DFT results

r²SCAN+rVV10 predicts that the etch step F2(g) → F (on a further Si) + F (on the site's own Si), with the surface's Si-Si (the named bond) parted (the first reaction of F2 near the Si-Si back bond of (*O)(*Si)(*SiH)SiH; O inserted in one of its back bonds) on H/Si(100)-(2×1) with H-Si-Si-H dimers (computational cell spanning 1.18 nm² in the surface plane) has a ΔZPE of reaction, from isolated reactants to product of 0.04 eV.